crystal; symmetry; lab value; method; remark; result
ZrTa8Se; P4/nmm; -; PBE; -; volume 19.2 Å³/atom
CrHf(BO₃)₂; P-1; -; PBE; -; volume 10.6 Å³/atom
Ta₈PdSe; P4/nmm; -; r²SCAN+rVV10; -; net moment 0.00 μB/atom
LiNiO₂; Cc; -; r2SCAN; the magnetic order is undecided; "largest atomic moment 0.83 μB; magnetisation 0.35 T; lead of parallel spins over the best other order 1 meV per magnetic atom"
NaHf2N3; Cmc21; -; PBE; -; net moment 0.00 μB/atom
beta-PdCl₂; -; -; HSE06; -; theoretical least direct gap 2.63 eV
FeOCl; Pmmn; density = 3.606 g/cm³ (single crystal, X-ray density); r²SCAN+U+rVV10; -; "density 3.62 g/cm³; energy above competing phases 1 meV/atom"
CsNaNpS₃; Cmcm; -; r2SCAN; -; energy of formation -1.63 eV/atom